[DFT (r2SCAN)] ThNiIn (P-62m): minimum over directions of the r2SCAN phonon-limited resistivity ρ at 300 K = 40.47 μΩ cm
[DFT (r2SCAN)] L12 LiAu3: minimum over directions of the r2SCAN phonon-limited resistivity ρ at 300 K = 8.19 μΩ cm, resistivity anisotropy ρ_max/ρ_min (r2SCAN) = 1, electrical resistivity due to phonon scattering at 77 K, calculated with Ziman's formula and the r2SCAN functional = 1.71 μΩ cm, temperature coefficient of the phonon-limited resistivity at 300 K in r2SCAN = 0.35 % per K, Drude relaxation time at 300 K = 13.7 fs, intraband plasma energy at the r2SCAN level = 6.60 eV
[DFT (r2SCAN)] lanthanum hexaboride (Pm-3m): minimum over directions of the r2SCAN phonon-limited resistivity ρ at 300 K = 7.10 μΩ cm, resistivity anisotropy ρ_max/ρ_min (r2SCAN) = 1, electrical resistivity due to phonon scattering at 77 K, calculated with Ziman's formula and the r2SCAN functional = 0.99 μΩ cm, temperature coefficient of the phonon-limited resistivity at 300 K in r2SCAN = 0.45 % per K, r2SCAN Drude scattering time τ at 300 K = 22.5 fs, intraband plasma energy at the r2SCAN level = 5.54 eV; vs expt.: plasma energy 4.3 eV
[DFT (r2SCAN)] Sc2SbTe (P63/mmc): minimum over directions of the r2SCAN phonon-limited resistivity ρ at 300 K = 27.03 μΩ cm
[DFT (r2SCAN)] Ti2GaN (P63/mmc): minimum over directions of the r2SCAN phonon-limited resistivity ρ at 300 K = 21.00 μΩ cm, resistivity anisotropy ρ_max/ρ_min (r2SCAN) = 1.15, phonon contribution to the electrical resistivity at 77 K (Ziman formula) = 2.10 μΩ cm, temperature coefficient of the phonon-limited resistivity at 300 K in r2SCAN = 0.42 % per K, r2SCAN Drude scattering time τ at 300 K = 15.7 fs, intraband plasma energy at the r2SCAN level = 3.77 eV
[DFT (r2SCAN)] Ti2CdC (P63/mmc): minimum over directions of the r2SCAN phonon-limited resistivity ρ at 300 K = 11.92 μΩ cm, resistivity anisotropy ρ_max/ρ_min (r2SCAN) = 5.31, electrical resistivity due to phonon scattering at 77 K, calculated with Ziman's formula and the r2SCAN functional = 2.09 μΩ cm, temperature coefficient of the phonon-limited resistivity at 300 K in r2SCAN = 0.40 % per K, Drude relaxation time at 300 K = 17.2 fs, intraband plasma energy at the r2SCAN level = 4.18 eV
[DFT (r2SCAN)] LiMg2Ag (P4/mmm): minimum over directions of the r2SCAN phonon-limited resistivity ρ at 300 K = 5.72 μΩ cm, resistivity anisotropy ρ_max/ρ_min (r2SCAN) = 1.04, phonon contribution to the electrical resistivity at 77 K (Ziman formula) = 0.89 μΩ cm, temperature coefficient of the phonon-limited resistivity at 300 K in r2SCAN = 0.37 % per K, r2SCAN Drude scattering time τ at 300 K = 15.6 fs, intraband plasma energy at the r2SCAN level = 7.34 eV
[DFT (r2SCAN)] Hf3AlB4 (P-6m2): minimum over directions of the r2SCAN phonon-limited resistivity ρ at 300 K = 16.29 μΩ cm, resistivity anisotropy ρ_max/ρ_min (r2SCAN) = 1.88, electrical resistivity due to phonon scattering at 77 K, calculated with Ziman's formula and the r2SCAN functional = 2.26 μΩ cm, temperature coefficient of the phonon-limited resistivity at 300 K in r2SCAN = 0.41 % per K, r2SCAN Drude scattering time τ at 300 K = 16.3 fs, intraband plasma energy at the r2SCAN level = 3.94 eV
[DFT (r2SCAN)] TiNiBe4 (P-6m2): minimum over directions of the r2SCAN phonon-limited resistivity ρ at 300 K = 15.62 μΩ cm, resistivity anisotropy ρ_max/ρ_min (r2SCAN) = 2.91, electrical resistivity due to phonon scattering at 77 K, calculated with Ziman's formula and the r2SCAN functional = 3.03 μΩ cm, temperature coefficient of the phonon-limited resistivity at 300 K = 0.42 % per K, r2SCAN Drude scattering time τ at 300 K = 10.1 fs, intraband plasma energy at the r2SCAN level = 4.17 eV
[DFT (r2SCAN)] CaThB4C4 (P4/m): minimum over directions of the r2SCAN phonon-limited resistivity ρ at 300 K = 38.73 μΩ cm, resistivity anisotropy ρ_max/ρ_min (r2SCAN) = 1.36, electrical resistivity due to phonon scattering at 77 K, calculated with Ziman's formula and the r2SCAN functional = 3.02 μΩ cm, temperature coefficient of the phonon-limited resistivity at 300 K in r2SCAN = 0.454 % per K, r2SCAN Drude scattering time τ at 300 K = 8.2 fs, intraband plasma energy at the r2SCAN level = 3.75 eV
[DFT (r2SCAN)] Li2CuSn2 (I41/amd): minimum over directions of the r2SCAN phonon-limited resistivity ρ at 300 K = 11.45 μΩ cm
[DFT (r2SCAN)] WGeSi (P4/nmm): minimum over directions of the r2SCAN phonon-limited resistivity ρ at 300 K = 9.75 μΩ cm, resistivity anisotropy ρ_max/ρ_min (r2SCAN) = 1.33, electrical resistivity due to phonon scattering at 77 K, calculated with Ziman's formula and the r2SCAN functional = 1.39 μΩ cm, temperature coefficient of the phonon-limited resistivity at 300 K in r2SCAN = 0.39 % per K, r2SCAN Drude scattering time τ at 300 K = 51.7 fs, intraband plasma energy at the r2SCAN level = 2.85 eV